DD-r2SCAN predicts that the S(O)–S(O) complex in m-HfO₂ (in its lowest form at each charge) (remark: not checked against measurements) has a (0/1-) CTL above the VBM of 6.04 eV, a pressure coefficient of the energy separation from the VBM up to the (0/-1) level of 32 meV/GPa and a d[E_C − ε(0/-1)]/dP of -24 meV/GPa.